## Ag3NbSe4 (P-43m)
rMS-RPBEl results
mean atomic volume: 30.2 Å^3/atom

## CaSeTe3Zn3 (R3m, No. 160), under biaxial strain of -1.6% in the (0001) plane
r²SCAN results
mean atomic volume: 29.6 Å^3/atom

## At2CsFr (P4/mmm, No. 123)
r2SCAN+D3(BJ)-ATM results
relative permittivity ε_r (electronic contribution, averaged over directions): 3.514
orientationally averaged refractive index in the long-wavelength limit: 1.875
optical birefringence (extraordinary minus ordinary): 0.000

## S (Cmme)
rev-vdW-DF2 results
lowest zone-center optical phonon frequency (negative if imaginary): 77.64 cm^-1

## NbRuV (I4mm, No. 107)
GGA-PBEsol results
mean atomic volume: 14.6 Å^3/atom

## La2PtSe (R-3m, No. 166)
HISS results
lowest zone-center optical phonon frequency (negative if imaginary): 64.83 cm^-1

## BaSrAuAg (F-43m)
r²SCAN results
mean atomic volume: 30.7 Å^3/atom

## ClCsI3KPd (Pm, No. 6)
HISS results
bulk modulus B_0: 9 GPa